diamond cubic silicon in Fd-3m, pair made of a substitutional boron dopant and the cobalt interstitial, charge 0, spin 1, about C3v symmetry, nucleus: Si with 4 Si at 2.36 to 2.41 Å and 1 Co at 2.44 Å, 2.44 Å from the atom with the most spin, mean of 3 alike by r2SCAN on HSE06 geometries -> net spin on the atom (in its Voronoi cell) 0.046 electrons